DFT results

Compound; Space group; Method; Volume [Å³ per atom]
L11 NiCu; -; EAM (force field); 11
TaVCaSrO₆; #47; GGA-PBE; 13
LiNaS₃; #36; MACE-MPA-0 (machine-learned potential); 22
CuPt-ordered InGaP2; R3m; MACE-MPA-0 (machine-learned potential); 24
Zn₅MgO₆; #157; MACE-MPA-0+D3(BJ) (machine-learned potential); 12
GaGeTe; R-3m; PBE+D3(BJ); 28
CdZn₂Mg₃S₃Se₃; #8; GGA-PBE; 24
Al₄As₃P; #6; PET-OMAD-S (machine-learned potential); 23